Simulation summary

With DFT-r2SCAN, we obtain for Ag<sub>2</sub>BInSe<sub>4</sub> in I-4 a bulk modulus of 61 GPa.
Calculations on Bi<sub>8</sub>Cr<sub>3</sub>Fe<sub>5</sub>O<sub>24</sub> in P1 with r²SCAN+U yield a bulk modulus of 122 GPa.
With r²SCAN+rVV10, we obtain for the (021) surface plane of C<sub>5</sub>H<sub>8</sub>ON<sub>2</sub>F<sub>4</sub> in C2/c a surface energy of 0.16 J/m².
With DFT-r2SCAN, we obtain for the (10-11) surface plane of NbO<sub>6</sub>PbTlZr in R3m a surface energy of 0.96 J/m².
Calculations on the (010) surface plane of BrFGe in Pna2<sub>1</sub> with DFT-r2SCAN yield an ionization energy of 6.89 eV.
With DFT-r2SCAN, we obtain for CuLi<sub>2</sub>O<sub>3</sub> in C2/m a density of 4.18 g/cm³, an energy above competing phases of 70 meV/atom, a cohesive energy of 3.90 eV/atom and a states at Fermi level of 0.21 per eV per atom.
Calculations on Bi2FeGaO6 in Pc with r²SCAN+U yield a largest longitudinal piezoelectric stress coefficient of 5.16 C/m², a largest longitudinal piezoelectric strain coefficient of 135.0 pC/N, a largest piezoelectric shear coefficient of 264.1 pC/N, a hydrostatic piezoelectric coefficient of 31.1 pC/N and a largest transverse coefficient e31,f of a clamped film of 7.39 C/m².
Calculations on Mo<sub>3</sub>O<sub>6</sub>Y in P-1 with a learned potential, on a structure that the potential relaxed and DFT didn't yield a volume by a learned potential, on a structure that it relaxed and DFT didn't of 11.98 Å³ per atom, a formation energy by a learned potential, on a structure that it relaxed and DFT didn't of -2.392 eV per atom and an energy above rivals by a learned potential, on a structure that it relaxed and DFT didn't of 18 meV per atom.
With r²SCAN+rVV10, we obtain for NaLiSb2 in P21/c a magnetic moment of 0.00 μB per atom.
Calculations on Cs<sub>2</sub>SnTe<sub>4</sub>Zn in C2/c (temperature: 300) with Boltzmann equation in r²SCAN+rVV10 yield a mean lattice thermal conductivity at 300 K by the Boltzmann equation in r2SCAN of 0.27 W/(m K), a lattice thermal conductivity in its worst direction at 300 K by the Boltzmann equation in r2SCAN of 0.20 W/(m K), a ratio of the best direction's lattice thermal conductivity to the worst's at 300 K by the Boltzmann equation in r2SCAN of 1.58, a mean width of the phonons, as a share of their frequency, in r2SCAN with dispersion forces at 300 K of 7.1 % and a share of the lattice thermal conductivity that is tunnelling between modes in r2SCAN with dispersion forces at 300 K of 48 %.
With r²SCAN+U+rVV10 with independent particles and HSE06's gap, at 589 nm, we obtain for CuDyO<sub>3</sub> in Pnma (gap: HSE06, wavelength: 589, thickness: 30) (remark: 4f levels left out) a refractive index at 589 nm, if that lies below the direct gap of 3.48 and a birefringence at 589 nm, if that lies below the direct gap of 0.335.
Calculations on SiTc<sub>2</sub>V in P4/mmm (spin-orbit: if heavy) with r²SCAN with the coupling to phonons yield a Sommerfeld coefficient γ in r2SCAN, with any correction for spin-orbit coupling of 7.93 mJ/(mol K²).